Formula & Space group & Case & Theory & Remark & Result \\
\hline
SrCdZn2In & Imm2 & - & r2SCAN & - & total EPC strength λ 0.581; electron MFP at 300 K 6.890 nm \\
rhombohedral ordered Ba$_{0.2}$Sr$_{0.8}$ & R-3m & - & PBEsol & - & electronic density of states near the Fermi level (within about 0.2 eV) 1.230 states/eV per atom; directionally averaged bare plasma frequency 2.143 eV; in-plane Drude plasma frequency 2.162 eV; Drude plasma frequency for light polarized along c 2.105 eV; ρ × λ (directional average) 33.84 10⁻¹⁶ Ω m²; basal-plane ρλ 33.49 10⁻¹⁶ Ω m² \\
tetragonal MgScHf$_2$N & P4/mmm & - & r2SCAN & - & ρ$_{0λ}$ along c 13.91 10⁻¹⁶ Ω m² \\
tetragonal W$_2$Co & I4/mcm & - & PBEsol+DMFT & - & maximum PM-phase persistent d-shell moment 0.109 μ_B; maximum instantaneous local moment of a d shell 1.457 μ_B; quasiparticle mass enhancement 1.107 \\
monoclinic Hf$_2$ZrS$_2$Se$_4$ & C2/m & - & HSE06+D3(BJ) & - & lowest optical phonon frequency at Γ (imaginary shown as negative) 59.81 cm^-1 \\
tetragonal ZnZr$_3$Ti$_2$ & P4/mmm & in the unit cell of MgZr$_3$Ti$_2$ & r2SCAN & - & electronic density of states near the Fermi level (within about 0.2 eV) 1.285 states/eV per atom; directionally averaged bare plasma frequency 3.458 eV; in-plane Drude plasma frequency 3.743 eV; Drude plasma frequency for light polarized along c 2.802 eV; ρ × λ (directional average) 13.49 10⁻¹⁶ Ω m²; basal-plane ρλ 10.73 10⁻¹⁶ Ω m² \\
Ba4AsSe2I & P2/m & - & PBEsol & without LO-TO splitting & highest phonon wavenumber at q = 0 (without LO–TO splitting) 139 cm^-1 \\
BeHgS2 & I-42d & - & r2SCAN & without LO-TO splitting & highest phonon wavenumber at q = 0 (without LO–TO splitting) 522 cm^-1 \\